At the PBEsol on HSE06 geometries level, a Mn–B defect pair (Mnᵢ–B_Si) in silicon (charge 0, spin 2, about Cs symmetry, nucleus: Si with 4 Si at 2.35 to 2.42 Å and 1 Mn at 2.81 Å, 2.81 Å from the atom with the most spin, mean of 2 alike) (remark: the isotropic part lacks core polarization) shows an isotropic hyperfine interaction with the ²⁹Si nucleus of -4.14 MHz and a ²⁹Si anisotropic HFCC A_aniso (A∥ = A_iso + 2A_aniso) of -0.22 MHz.

At the r²SCAN on HSE06 geometries level, a Ga-for-Si substitution in 4H-silicon carbide (4H polytype, charge 0, spin 1/2, on the hexagonal site of Si, about C1 symmetry, nucleus: Si with 4 C at 1.87 to 1.90 Å, 4.86 Å from the atom with the most spin) (remark: rough, as it's sensitive to the k-mesh; the isotropic part lacks core polarization) shows an isotropic hyperfine interaction with the ²⁹Si nucleus of 10.8 MHz and a ²⁹Si anisotropic HFCC A_aniso (A∥ = A_iso + 2A_aniso) of -2.08 MHz.

According to DD-PBE0 on HSE06 geometries, an Ir-for-Si substitution in alpha-quartz silica (charge +2, spin 1/2, about C2 symmetry, nucleus: Si with 4 O at 1.58 to 1.74 Å, 3.23 Å from the atom with the most spin, mean of 2 alike) (remark: the isotropic part lacks core polarization) has an isotropic hyperfine interaction with the ²⁹Si nucleus of 2.44 MHz and a ²⁹Si anisotropic HFCC A_aniso (A∥ = A_iso + 2A_aniso) of -0.41 MHz.

At the DFT-HSE06 level, a vacancy–Mg defect pair (V_N–Mg_Si) in β-silicon nitride (P6₃/m) (charge 0, spin 1/2, on the N site with 3 Si at a mean 1.73 Å, about Cs symmetry, nucleus: Si with 4 N at 1.72 to 1.76 Å, 4.75 Å from the atom with the most spin, mean of 2 alike) (remark: this charge is never the stable one; the isotropic part lacks core polarization) shows an isotropic hyperfine interaction with the ²⁹Si nucleus of -6.72 MHz and a ²⁹Si anisotropic HFCC A_aniso (A∥ = A_iso + 2A_aniso) of -0.44 MHz.